amorphous Al2O3 with 7.2 × 10¹⁴ F atoms/cm², etch step *AlF2 + *O + HF(g) + HF(g) → *AlF2-F + *O-H + HF(g) (HF splitting its H-F bond over AlF2 and O, with a second HF as the proton's relay), one Al at the site, starting with bonds of 1.65 and 1.72 Å to F and of 1.79 and 1.82 Å to O, simulation cell of 1.11 nm²
functional: r2SCAN+rVV10
remark: not checked against measurements; a better way to the gas may need less; one patch of a glass that a learned potential made; one site of one small amorphous model; the surface is metastable, as it has a lower form
desorption energy of the gas-phase product: 0.83 eV

α-cristobalite SiO2(101) with 4.9 single silanols per nm², reaction O-Al(NMe2)2* + H2O → O-Al(NMe2)(OH)* + HNMe2 (co-reactant's ligand exchange; following O-H* + Al(NMe2)3 → O-Al(NMe2)2* + HNMe2; the grafted Al is bonded to one O and one OH of the surface), 1.63 nm² cell
functional: HSE06-D3(BJ)//r2SCAN+rVV10
remark: not checked against measurements; includes a rearrangement after desorption; other bonds change too
desorption energy E_des of the gaseous product: -0.42 eV